Computed values

Task: estimate the vdW-DF2 result for benzaldehyde adsorbed on Ru(0001), with a quarter layer of O in hcp hollows (2×2) (coverage 0.99 per nm², intact) (remark: a bond of the surface opens).
Answer: shortest bond from adsorbate O to surface Ru 2.13 Å